Computed values

With GGA-PBEsol, we obtain for Mg6S3SeTe2 in Cm an avg. NN distance at the Mg site (4 neighbors) of 2.585 Å.
Calculations on YBiO2Se in Cmcm (+2.4% (100) biaxial strain, out-of-plane dimension fixed) with HSE yield a calculated minimum direct band gap of 2.570 eV, a directional harmonic mean hole mass ⟨1/mh*⟩⁻¹ of 0.569 m_0, an energy relative to the unstrained structure of 11.90 meV per atom and an average in-plane normal stress (+ tensile, − compressive) of 4.227 GPa.
With LDA, we obtain for In2Al2BP5 in Cm a directional harmonic mean hole mass ⟨1/mh*⟩⁻¹ of 0.235 m_0.
Calculations on PdCuAuIn in Pmmm with r²SCAN yield a mean atomic volume of 16.1 A^3/atom.